Simulation summary

## triclinic C13H16ClN3O2S in #2
r2SCAN + SOC results
E_g (r2SCAN+SOC): 3.33 eV

## monoclinic NaAu2Sb2 in #12
r2SCAN+rVV10 results
perceptual lightness L*: 72
CIELAB a*: 3
CIELAB b* (+ yellow, − blue): -3
chroma C*: 4

## tetragonal NiRh4Pt3 in #139
r²SCAN results
DOS at the Fermi level: 1.24 per eV per atom

## In2GeTe4 in I-4
r2SCAN+rVV10 shifted to the HSE06 gap results
refractive index in the long-wavelength limit: 3.26
high-frequency dielectric constant ε_∞: 10.6
refractive index at 589 nm: 3.10
long-wavelength Δn: 0.007
birefringence at a wavelength of 589 nm: 0.369
direct absorption onset at α = 1 μm⁻¹: 1.68 eV